First-principles data

Task: estimate the r2SCAN+U result for tetragonal NiVF4 (No. 113).
Answer: atomic volume 12 Å³ per atom

Q: What does r2SCAN give for tetragonal Fe4NiRh (No. 123)?
A: The maximum on-site magnetic moment is 3.10 μB, the saturation magnetisation μ_0M_s is 2.16 T, the absolute DOS spin polarization at EF is 71 % and the energy change from FM to the most stable non-FM ordering is 87 meV per magnetic atom.

Task: estimate the r2SCAN result for the orthorhombic NaNi4O8(001) surface (No. 63).
Answer: ionization potential 4.0 eV

Q: What does r2SCAN+U give for trigonal Na8ZnMn2O3F8 (No. 156)?
A: The bulk modulus B is 65 GPa.

Task: estimate the r2SCAN+rVV10 result for orthorhombic Tl2PdTe2 (No. 55).
Answer: calculated energy band gap 0.0 eV

Q: What does r2SCAN+U give for monoclinic Nb2VO4 (No. 12) (remark: the magnetic order is undecided)?
A: The net magnetic moment μ is 0.3 Bohr magnetons per atom.

Q: What does r2SCAN give for the hexagonal CoNiGe(11-20) surface (No. 194)?
A: The WF is 4.7 eV.

Q: What does r2SCAN give for orthorhombic CsNaLiYBi2 (No. 57)?
A: The calculated energy band gap is 1.2 eV.